Simulation summary

With r2SCAN+D3(BJ), we obtain for Zr2Ti2Se7S (No. 8) (remark: doubtful: the cell and its end members may not have kept one structure) a formation energy referenced to the P2/m phases of ZrTiS4 and ZrTiSe4 of 2.251 meV atom⁻¹.
With r2SCAN+rVV10, we obtain for ZrTiSe2S2 (No. 10) (remark: doubtful: the cell and its end members may not have kept one structure) a formation energy referenced to the P2/m phases of ZrTiS4 and ZrTiSe4 of 11.73 meV atom⁻¹.
With HSE06+D3(BJ), we obtain for Zr2Ti2Se3S5 (No. 8) (remark: doubtful: the cell and its end members may not have kept one structure) a formation energy referenced to the P2/m phases of ZrTiS4 and ZrTiSe4 of 9.055 meV atom⁻¹.